Simulation summary

According to PBE0, interstitial H next to interstitial H in monoclinic ZrO2 in P21/c has an ε(2+/0) − E_v of 3.89 eV and an ε(0/2-) − E_v of 4.86 eV. At the HSE06 level, a (01-12)-oriented surface of Ba2LaSbO6 in #148 (2 O termination above LaSb, from the bulk band edges) shows a VBM depth below vacuum of 5.9 eV. At the r2SCAN with HSE06 band edges level, C on O's site in Sn3O4 in P42/mbc (site 8h at 0.1 0.62 0) (remark: further charges may be stable) shows an ε(-/2-) − E_v of 1.41 eV and an E_c − ε(-/2-) of 0.94 eV. According to r2SCAN+rVV10, a random alloy of Hf0.371Zr0.629S2 in P-3m1 has an average hafnium–sulfur nearest-neighbour (NN) separation of 2.54 Å and an average zirconium–sulfur nearest-neighbour (NN) separation of 2.56 Å.